DFT results

ordered Na2S0.5Se0.5 (space group P4/mmm) by AM05 => formation enthalpy -1.1 eV atom⁻¹
Pb4SnSe5 (lead tin selenide) (space group I4/mmm) by vdW-DF-cx (remark: doubtful: it includes the strain energy of another functional's geometry) => formation enthalpy -0.6 eV atom⁻¹
GaAlAsSb (space group P3m1) by PBEsol+D3(BJ) (remark: doubtful: it includes the strain energy of another functional's geometry) => formation enthalpy -0.1 eV atom⁻¹
GaAl2As3 (gallium aluminum arsenide) (space group Imm2) by PBE+D3(BJ) (remark: doubtful: it includes the strain energy of another functional's geometry) => formation enthalpy -0.4 eV atom⁻¹
Cs2PtClF5 (space group I4mm) by DFT-r2SCAN => formation enthalpy -2.2 eV atom⁻¹
ordered Zn0.75Cd0.25S (space group P-43m) by MACE-MPA-0 (machine-learned potential) => formation enthalpy -0.8 eV atom⁻¹
BaSi2 (space group P6/mmm) by PET-MAD-S 1.6 (machine-learned potential) => formation enthalpy -0.4 eV atom⁻¹; vs measured: BaSi2 (Pnma): formation enthalpy = -36.6 kcal/mol, or -0.529 eV/atom (298 K)
Ti-Ta-Ru-Co compound TiTaRuCo (space group P4mm) by DFT (LDA) (remark: doubtful: it includes the strain energy of another functional's geometry) => formation enthalpy -0.4 eV atom⁻¹